DFT results

Formula; Space group; System; Theory; Remark; Result
InGa2As2Sb; Cm; -; r2SCAN+D4; -; calculated bandgap 0.35 eV
(010) TlHClBr surface; Cm; t_film = 12.5 Å; HISS; -; VBM depth below vacuum 6.87 eV
D024 TiPt3; P63/mmc; Na substituting for Pt (site 1 of 2), 2.78% Na-doped; r2SCAN+D3(BJ)-ATM; doubtful: the average over energy may be far from the value at the Fermi level itself, and can even change the other way; density of electronic states g(E) within roughly 0.4 eV on either side of the Fermi level 0.497 states/eV per atom
AlB6N7; C2; Si substituting for B (site 3 of 3), 1 out of 24; r2SCAN+SOC; doubtful: it includes the strain energy of another functional's geometry; energy of substitution 4.00 eV
NbWSe3Te; P3m1; Br substituting for Te (site 2 of 2), 1 out of 6; r2SCAN; -; density of electronic states g(E) within roughly 0.4 eV on either side of the Fermi level 0.438 states/eV per atom
(010) Tl2Cu2HfSe4 surface; C2/m; t_film = 3.8 Å; PBEsol; -; EA 4.04 eV
UMoB4; Cmmm; -; PBEsol+SOC; -; "density of electronic states g(E) within roughly 0.4 eV on either side of the Fermi level 0.820 states/eV per atom; largest single-atom μ_orb (magnitude) 0.201 μ_B"
Mg3Pt7; -; thin film exposing the (100) face, around 14 Å thick, {110} surface in the parent cubic setting, substitutional Zn on the outermost Mg sites; HSE06; -; density of electronic states g(E) within roughly 0.2 eV on either side of the Fermi level 0.423 states/eV per atom
HfNb2P; Cmcm; Mo substituting for Hf, 1 out of 6; AM05; -; density of electronic states g(E) within roughly 0.4 eV on either side of the Fermi level 0.515 states/eV per atom
2H-tantalum diselenide; -; La substituting for Ta, 1 out of 8; r2SCAN+D3(BJ); doubtful: the cells may differ in a second way, such as a distortion that only some of them made, so their differences needn't come from the stated change; density of electronic states g(E) within roughly 0.4 eV on either side of the Fermi level 0.449 states/eV per atom
ScSbSe3; P21/m; -; HSE06+D3; -; V/N 26.6 A^3/atom
Ca3MgF8; Pm-3m; -; HSE06+BSE; -; index of refraction at 589 nm (excitons included) 1.560
Ag2SnTe3; Cmc21; -; PBEsol; -; "Hill-averaged shear modulus G_H 12.76 GPa; Young's modulus (Voigt–Reuss–Hill average) 34.94 GPa; polycrystalline Poisson's ratio ν (Hill average) 0.369; longitudinal wave speed c_L in a polycrystal 3.169 km s⁻¹; transverse elastic wave velocity in the polycrystal 1.444 km s⁻¹; θ_D from elastic constants 151.9 K"
InGeS3; P-31m; sheet, 1 layer; LDA; -; EA 4.72 eV
Ti3Ir2CoInGaAl; Pm; -; LDA; -; net magnetization 0.02 μB/atom
PdNb2Se6; C2/m; neutral Pd antisite on the Se site (site 1 of 3), 45 atoms per supercell, pure elements as reference; PET-MAD-S 1.6 (machine-learned potential); doubtful: it includes the strain energy of another functional's geometry; formation energy E_f 1.93 eV